Computed values

According to r²SCAN, VCoSi [Pnma, orthorhombic] has a calculated band-gap energy of 0.00 eV. At the HISS+SOC level, Pb$_{3}$Sn$_{2}$S$_{4}$Se [I4mm, tetragonal] (remark: doubtful: the gap is so narrow that the bands may be crossed or inverted) shows a calculated band-gap energy of 0.04 eV.